Calculated properties

PbMgCd2Zn2Se6 [Cm, monoclinic] by DFT-PBEsol → mean electronic relative permittivity 7.907, long-wavelength refractive index (mean over directions) 2.812
HgMg3Te2Se2 [Cmm2] by DFT-r2SCAN (remark: doubtful) → hole mass (harmonic mean over directions) 0.346 m_e
C2Si3 [Cm, monoclinic] by AM05 → volume 11.7 Å³/atom
SrCaNCl [R3m] by r2SCAN+D4 (remark: without LO-TO splitting) → highest zone-center phonon frequency 421 cm-1
monoclinic silicon arsenide [C2/m, monoclinic], at p = 1.5 GPa by r2SCAN+D3(BJ) → longest distance from As to its first shell of neighbours 2.393 Å, change in volume -4.915 %
VMnIrNi [Pmmm, orthorhombic], +2% [100] uniaxial strain by DFT-r2SCAN (remark: doubtful) → lowest optical phonon at the zone centre (negative if imaginary) 148.8 cm⁻¹
CaZr2TeO8 [Cmmm, orthorhombic] by r2SCAN+rVV10 → hole mass (harmonic mean over directions) 2.240 m_e
La2NiPd3As4 [C222, orthorhombic] by DFT-PBEsol → formation energy -0.91 eV/atom
NaLuPoTe [R-3m, rhombohedral] by PET-MAD-S 1.6+D3(BJ) (machine-learned potential) → volume 30.3 Å³/atom
LaRu2AsP [I4mm] by DFT-r2SCAN → phonon-limited resistivity at 300 K 56.3 μΩ cm
Sr2PdPtBi2 [Pc, monoclinic] by DFT-r2SCAN → density 8.629 g/cm³, mean distance to the nearest neighbour 2.945 Å, lattice constant a 6.464 Å, lattice constant b 6.466 Å, lattice constant c 8.851 Å, β of the conventional cell 111.4 °
beta-cristobalite-type GeO2 [I-42d], +1% biaxial strain in the (001) plane by G0W0+BSE → binding energy of the lowest direct exciton 1.160 eV, energy of the lowest bright exciton 5.931 eV, refractive index at 589 nm with excitons 1.665; vs experimental value: unstrained GeO2 (amorphous): refractive index 1.607 (at 589 nm)
ordered Mg0.5Hg0.5SnP2 [I-4, tetragonal] by PET-OMAD-S (machine-learned potential) → elastic constant C44 39.17 GPa, Poisson's ratio (Hill average) 0.295, longitudinal speed of sound in a polycrystal 4.510 km/s, transverse speed of sound in a polycrystal 2.430 km/s, elastic Debye temperature 276.8 K
BaIr [R-3m], at 4 GPa by DFT-HSE06 → density of states within about 0.2 eV of the Fermi level 0.462 states/eV per atom, largest spin moment on one atom 0.092 μB
La3O4Cl [P4/mmm, tetragonal] by DFT (LDA) → calculated smallest direct gap 2.636 eV
HfTa2V3N6 [P-6m2] by PET-OMat-S (machine-learned potential) (remark: without LO-TO splitting) → highest zone-center phonon frequency 663 cm-1